{"compound": "Ta₂ZnCl₆", "space_group": "C2/m, monoclinic", "method": "r2SCAN+D3(BJ)", "remark": "doubtful: the average over energy may be far from the value at the Fermi level itself, and can even change the other way", "density of states N(E) averaged over approximately E_F ± 0.4 eV [states/eV per atom]": 0.218}
{"compound": "rock-salt HfN", "space_group": "Fm-3m", "system": "Cd substituting for Hf, 3.7% Cd", "method": "MS1", "density of states N(E) averaged over approximately E_F ± 0.4 eV [states/eV per atom]": 0.266}
{"compound": "Fe₇PdB₄", "space_group": "Imma, orthorhombic", "system": "middle pair", "method": "r2SCAN", "density of states N(E) averaged over approximately E_F ± 0.4 eV [states/eV per atom]": 0.437, "spin polarisation of the electronic states near the Fermi level [%]": -42.02, "net μ_spin per cell [Bohr magnetons]": 33.39, "maximum spin magnetic moment on a single atom [Bohr magnetons]": 2.660, "pairwise interaction energy ΔE_int (positive = repulsive) [eV]": -0.154}
{"compound": "Ti₄GeC₂Bi", "space_group": "P-6m2, hexagonal", "method": "PBEsol", "density of states N(E) averaged over approximately E_F ± 0.4 eV [states/eV per atom]": 0.597}
{"compound": "Zr₄GaSnC₂", "space_group": "P-6m2, hexagonal", "method": "r2SCAN", "density of states N(E) averaged over approximately E_F ± 0.4 eV [states/eV per atom]": 0.303}
{"compound": "HfGe", "space_group": "Fm-3m, cubic", "system": "As at the Ge position (As_{Ge}), 1 in 16", "method": "PBEsol", "density of states N(E) averaged over approximately E_F ± 0.4 eV [states/eV per atom]": 0.281}
{"compound": "TaPd6Al", "space_group": "P4/mmm", "method": "rMS-RPBEl", "density of states N(E) averaged over approximately E_F ± 0.4 eV [states/eV per atom]": 0.208}
{"compound": "MoWIr₂Rh₆Ni₆", "space_group": "I-42m, tetragonal", "method": "HSE06", "remark": "doubtful: the cell isn't fully relaxed", "density of states N(E) averaged over approximately E_F ± 0.4 eV [states/eV per atom]": 0.505, "spin polarisation of the electronic states near the Fermi level [%]": -37.29, "maximum spin magnetic moment on a single atom [Bohr magnetons]": 1.087, "mixing energy relative to MoIrRh₃Ni₃ and WIrRh₃Ni₃ in the P-4m2 structure [meV per atom]": -62.02}
{"compound": "Sn₇Ge₃Si₄", "space_group": "Cm, monoclinic", "system": "Al at the Sn position (Al_{Sn}) (site 3 of 7), 1 in 21", "method": "MS2", "density of states N(E) averaged over approximately E_F ± 0.4 eV [states/eV per atom]": 0.117}
{"compound": "Ca₅Ga₃", "space_group": "Fmmm, orthorhombic", "system": "neutral Ca vacancy (V_{Ca}) (site 1 of 3), 32-atom cell", "method": "HSE12s", "remark": "doubtful: the average over energy may be far from the value at the Fermi level itself, and can even change the other way", "density of states N(E) averaged over approximately E_F ± 0.4 eV [states/eV per atom]": 0.597}
{"compound": "ZrTaCSn", "space_group": "P-3m1, trigonal", "method": "PBEsol", "density of states N(E) averaged over approximately E_F ± 0.4 eV [states/eV per atom]": 0.398}
{"compound": "Mg₂PdGa₃", "space_group": "P6₃/mmc, hexagonal", "method": "HSE06", "density of states N(E) averaged over approximately E_F ± 0.4 eV [states/eV per atom]": 0.228}
{"compound": "Zr₂TiCN₂", "space_group": "P3m1, trigonal", "system": "Sn at the Zr position (Sn_{Zr}) (next to 3 C and 3 N), 1 in 8", "method": "r2SCAN", "density of states N(E) averaged over approximately E_F ± 0.4 eV [states/eV per atom]": 0.323}
{"compound": "Zr₅Sn₄", "space_group": "P6₃/mcm, hexagonal", "method": "PBEsol", "density of states N(E) averaged over approximately E_F ± 0.4 eV [states/eV per atom]": 0.594}
{"compound": "CoAl₃", "space_group": "Cmcm, orthorhombic", "system": "neutral interstitial B atom (Bᵢ), 24-atom cell", "method": "MS1", "density of states N(E) averaged over approximately E_F ± 0.4 eV [states/eV per atom]": 0.326}
{"compound": "Sr₂Zn₃Al₄Si", "space_group": "P-4m2, tetragonal", "system": "neutral interstitial H atom (Hᵢ), 30-atom cell", "method": "PBEsol", "density of states N(E) averaged over approximately E_F ± 0.4 eV [states/eV per atom]": 0.302}
{"compound": "RhPdCuAl", "space_group": "F-43m, cubic", "system": "neutral antisite Cu on the Rh sublattice (Cu_{Rh}), 32-atom cell", "method": "TPSS", "density of states N(E) averaged over approximately E_F ± 0.4 eV [states/eV per atom]": 0.277}
{"compound": "Sc₂Se", "space_group": "P6₃/mmc, hexagonal", "system": "Zr at the Sc position (Zr_{Sc}), 1 in 16", "method": "r2SCAN", "density of states N(E) averaged over approximately E_F ± 0.4 eV [states/eV per atom]": 1.213}
{"compound": "Ta₃W₅C₃N₅", "space_group": "Pm, monoclinic", "system": "neutral N vacancy (V_{N}) (site 1 of 5), 32-atom cell", "method": "TM", "density of states N(E) averaged over approximately E_F ± 0.4 eV [states/eV per atom]": 0.450}
{"compound": "Ti2AlC MAX phase", "space_group": "P63/mmc", "system": "Sn substituting for Al, 25% Sn", "method": "optB88-vdW", "density of states N(E) averaged over approximately E_F ± 0.4 eV [states/eV per atom]": 0.416}
{"compound": "HfZr₂MoC₄", "space_group": "R3m, rhombohedral", "system": "neutral antisite Hf on the Zr sublattice (Hf_{Zr}) (site 1 of 2), 32-atom cell", "method": "r2SCAN", "density of states N(E) averaged over approximately E_F ± 0.4 eV [states/eV per atom]": 0.229}
{"compound": "Nb3S4", "space_group": "P63/m", "system": "C substituting for S (6-fold site), 1 in 16", "method": "r2SCAN+D3(BJ)+SOC", "density of states N(E) averaged over approximately E_F ± 0.4 eV [states/eV per atom]": 0.388}
{"compound": "TiTa₂AlC₂", "space_group": "P6₃/mmc, hexagonal", "system": "Sn at the Al position (Sn_{Al}), 1 in 8", "method": "PBEsol", "density of states N(E) averaged over approximately E_F ± 0.4 eV [states/eV per atom]": 0.287}
{"compound": "Nb₂MnFe₂Al", "space_group": "Cmcm, orthorhombic", "method": "optB88-vdW", "density of states N(E) averaged over approximately E_F ± 0.4 eV [states/eV per atom]": 0.930, "spin polarisation of the electronic states near the Fermi level [%]": 27.32, "maximum spin magnetic moment on a single atom [Bohr magnetons]": 1.524}